Task: estimate the PET-OMAD-S (machine-learned potential) result for Ag2ZnGeSe3Te in Amm2.
Answer: volume per atom 26 Å³/atom

Q: What does PET-OMat-S (machine-learned potential) give for Zr6FeAs2 in P-62m?
A: The volume per atom is 19 Å³/atom.

Task: estimate the HISS result for the (10-10) surface of Mg3La3PdAu2 in P-62m (20.1 Å film) (remark: doubtful: it includes the strain energy of another functional's geometry).
Answer: surface energy per unit area 1.1 J/m^2

Task: estimate the hybrid DFT (HSE06) result for monoclinic CaTl2Br4(100) surface in C2/m (18.3 Å thin film).
Answer: mean NN distance 2.992 Å, geometric slab thickness excluding atomic radii 16.76 Å and shortest interatomic distance d_min 2.868 Å

Q: What does hybrid DFT (HSE06) give for sulfur incorporated on the oxygen sublattice (next to 2 Al and 1 Ti) in beta-Al2TiO5 in Cmcm (substitution level 1/30)?
A: The ΔE_sub is 4.7 eV.

Task: estimate the SevenNet-0 (machine-learned potential) result for a neutral tin vacancy defect in trigonal Y3PtGa3Sn2 in P31m (27-atom supercell, elemental reference states).
Answer: formation enthalpy 1.3 eV

Task: estimate the DFT (r2SCAN) result for a neutral zinc-on-magnesium antisite in orthorhombic MgZnSnO4 in Imma (28-atom supercell).
Answer: average nearest-neighbor outward relaxation at the defect site 0.003 Å and maximum displacement of a host atom from its unrelaxed position 0.011 Å

Q: What does TM give for monoclinic Ir13AuRh2 in C2 (two solute atoms far from each other)?
A: The DOS within ~0.4 eV of E_F is 0.994 states/eV per atom.